DFT results

When VRuO4 (space group I4_1md) is calculated with a test of r2SCAN+U's magnetic order (no splitting calculated) (remark: not an altermagnet), the HSE06 mean altermagnetic band splitting is 0.000 eV.